Simulation summary

SiMe4 adsorbed on fluorinated rutile TiO2(110), with 5.2 terminal F and 5.2 bridging F per nm², associative (non-dissociative) adsorption at 0.87 nm⁻²
functional: r2SCAN+rVV10
remark: the surface is metastable, as it has a lower form
shortest nonbonded distance from adsorbate H to surface Ti: 3.51 Å